Calculated properties

Calculations on the reaction nPrCOOH → C4H7O2* + H* (by O-H scission, opening one of the surface's Si-O bonds; nPrCOOH = butanoic acid) on methylated amorphous SiO2 with 2.8 Si-CH3/nm² and 1.4 OH/nm² (model of SiOCH) (1.45 nm² periodic slab model) with rev-vdW-DF2//r²SCAN+rVV10 (remark: r2SCAN+rVV10 missed its lab check on barriers; one patch of a glass that a learned potential made; the slab may have a lower form) yield an activation barrier relative to the adsorbed state of 1.72 eV and a transition-state energy relative to the separated reactants of 0.81 eV. With HSE06-D3(BJ)//r²SCAN+rVV10, we obtain for the reaction AsH3(g) → AsH2* + H* (dissociative adsorption) at the two atoms of one dimer (bare Si and bare Si) on clean Si(001)-(2×1) with one C substituted at the closest like top-layer site that is not bonded to the reaction site (2.36 nm² simulation cell) (remark: r2SCAN+rVV10 missed its lab check on barriers) an E_a from the adsorbed state of 0.67 eV, a transition-state energy relative to the separated reactants of -0.49 eV and a reverse barrier height E_b,rev of 2.11 eV. With RPBE//r²SCAN+rVV10, we obtain for the reaction GeH3SiH3(g) + H* → SiH3* + GeH4(g) (exchange with a surface group; the two bonds swap partners) at a surface Ge atom next to Ge on H-passivated Si(001)-2×1 (computational cell spanning 2.36 nm^2) (remark: not checked against measurements) an activation energy E_a measured from the adsorbed state of 1.97 eV, a transition-state energy relative to the separated reactants of 2.36 eV, a reverse energy barrier from the product state before desorption of 2.23 eV and a largest energy rise from any state to any later state along the reaction coordinate, including product desorption of 2.36 eV. Calculations on the reaction N-Hf(NEtMe)3* + N2H4 → N-Hf(NEtMe)2(NHNH2)* + HNEtMe (co-reactant's ligand exchange; following N-H* + Hf(NEtMe)4 → N-Hf(NEtMe)3* + HNEtMe; the grafted Hf is bonded to one NH and one NH2 of the surface) on β-Si3N4(0001) bearing 6.0 NH2 groups and 6.0 NH groups per nm² (1.50 nm² simulation cell) with r²SCAN+rVV10 (remark: this method missed its lab check on barriers; a higher saddle may lie on the way) yield an E_a from the adsorbed state of 1.08 eV, a transition-state energy relative to the separated reactants of 0.23 eV and an energy barrier of the reverse surface reaction, from adsorbed products of 0.60 eV. Calculations on the reaction Si4H10(g) → Si2H5* + Si2H5* (dissociative adsorption) at two neighbouring rebonded atoms at a step's foot (bare Si and bare Si) on Si(001)-(2×1):H surface with SB steps of the rebonded type, bare only at the reaction site (4.73 nm² simulation cell) with rev-vdW-DF2//r²SCAN+rVV10 (remark: r2SCAN+rVV10 missed its lab check on barriers; a barrierless path may exist; a lower path may exist) yield an E_a from the adsorbed state of 0.32 eV, a transition-state energy relative to the separated reactants of -0.61 eV, a reverse barrier height E_b,rev of 2.21 eV and an overall energy barrier (largest rise from any state to a later one) of 0.32 eV. With RPBE//r²SCAN+rVV10, we obtain for the reaction O-H* + ZrCp(NMe2)3 → O-Zr(C5H5)(NMe2)2* + HNMe2 (first ligand exchange) on hydroxylated monoclinic HfO2(001) with 7.6×10¹⁴ cm⁻² bridging OH groups (1.06 nm² simulation cell) (remark: r2SCAN+rVV10 missed its lab check on barriers; a lower path may exist; crowded by its periodic images) an E_a from the adsorbed state of -0.47 eV, a transition-state energy relative to the separated reactants of 1.67 eV and an energy barrier of the reverse surface reaction, from adsorbed products of 0.93 eV. Calculations on the reaction O-H* + Si(nPr)(OMe)3 → O-Si(nPr)(OMe)2* + MeOH (Si(nPr)(OMe)3 = trimethoxy(propyl)silane) on hydroxylated monoclinic ZrO2(-111), with 4.5 bridging OH per nm² (1.33 nm² cell) with HSE06-D3(BJ)//r²SCAN+rVV10 (remark: r2SCAN+rVV10 missed its lab check on barriers; includes a rearrangement of the surface) yield an activation barrier relative to the adsorbed state of 0.53 eV. With r²SCAN+rVV10, we obtain for the reaction aniline → NHPh* + H* (by N-H scission, with the H going to the surface's O) on Ru(0001) with a (2×2) overlayer of 0.25 ML O in hcp hollow sites (1.01 nm² periodic slab model) (remark: this method missed its lab check on barriers; the saddle may be that of another motion) an activation barrier relative to the adsorbed state of 0.93 eV and a transition-state energy relative to the separated reactants of -0.85 eV. With r²SCAN+rVV10, we obtain for the reaction NH3(g) → NH2* + H* (dissociative adsorption; NH2 goes to the Ga adatom and H to the N rest atom) at an adatom and the nearest rest atom (bare Ga and bare N) on clean GaN(000-1)-(2×2) surface with Ga adatoms (1.05 nm² simulation cell) (remark: this method missed its lab check on barriers) an E_a from the adsorbed state of 0.22 eV, a transition-state energy relative to the separated reactants of -1.25 eV and a reverse barrier height E_b,rev of 1.59 eV. With rev-vdW-DF2//r²SCAN+rVV10, we obtain for the reaction Mo(C6H6)* + H2 → Mo(H2)* + C6H6 (with the co-reactant's H-H bond parted) on Mo(C6H6)* on a-Al2O3 (7.2 OH/nm², formed via Mo(C6H6)2 → Mo(C6H6)* + C6H6) (1.11 nm² periodic slab model) (remark: not checked against measurements; a higher saddle may lie on the way; a lower path may exist; a spin crossing wasn't calculated; one patch of a glass that a learned potential made; the precursor's own reaction is doubtful; the products lie above the transition state; the slab has a lower form) an activation barrier relative to the adsorbed state of 0.60 eV and a transition-state energy relative to the separated reactants of 0.30 eV. Calculations on the reaction CH3* + H* → CH4(g) (recombinative desorption) at two bonded surface atoms (Ga-CH3 and As-H) on otherwise clean GaAs(111)A-2×2 (1.66 nm² cell) with HSE06-D3(BJ)//r²SCAN+rVV10 (remark: r2SCAN+rVV10 missed its lab check on barriers; a higher saddle may lie on the way) yield an E_a of 1.56 eV and an energy barrier of the reverse surface reaction, from adsorbed products of 2.14 eV. With rev-vdW-DF2//r²SCAN+rVV10, we obtain for the etch step (*Ge)2(*GeH)GeH + H2(g) → (*Ge)(*GeH)GeH2 + *GeH (H2 breaking the Ge-Ge back bond) on Ge(100)-(2×1), with one H on each dimer atom (1.28 nm² cell) (remark: r2SCAN+rVV10 missed its lab check on barriers) an E_a (from the adsorbed state) of 2.21 eV, a transition-state energy relative to the separated reactants of 2.15 eV, a back-reaction barrier of 1.33 eV and an overall energy barrier (largest rise from any state to a later one) of 2.21 eV.